We ran transition-state theory on optB88-vdW//r2SCAN+rVV10 on the reaction N-H* + MoO2Cl2 → N-MoO2Cl* + HCl at a full inhibitor layer of aniline (bound by aniline + NH2* → C6H6N* + NH3; 3.8 per nm²), less one molecule per cell, on aminated monoclinic HfO2(001), with 3.8 bridging NH2 and 3.8 bridging OH per nm² (1.06 nm² cell, gas at 10 Pa) (remark: not checked against measurements; an unconfirmed saddle; the slab has a lower form; with estimated vibrations) and found that its Arrhenius E$_a$ of the reaction from the adsorbed state at 400 °C is 0.92 eV, its log10 of the first-order rate constant for reaction of the adsorbed species, in s⁻¹, at 400 °C is 6.3, its base-10 logarithm of the reverse rate coefficient in s⁻¹ at 400 °C is 9.0 and its log10 of the fraction of impinging molecules that react at 400 °C is -2.1.
When the reaction CoCp(CO)2 → Co(C5H5)(CO)* + CO* (CoCp(CO)2 = dicarbonyl(cyclopentadienyl)cobalt) on bare Cu(111) (0.88 nm² cell, gas at 10 Pa) is calculated with transition-state theory on optB88-vdW//r2SCAN+rVV10 (remark: r2SCAN+rVV10 missed its lab check on sticking probabilities; a structure isn't fully relaxed), the Arrhenius E$_a$ of the reaction from the adsorbed state at 250 °C is 0.31 eV, the log10 of the first-order rate constant for reaction of the adsorbed species, in s⁻¹, at 250 °C is 10.1, the base-10 logarithm of the reverse rate coefficient in s⁻¹ at 250 °C is 8.3 and the log10 of the forward rate per site in s⁻¹ at 250 °C, ignoring the reverse reaction is 4.2.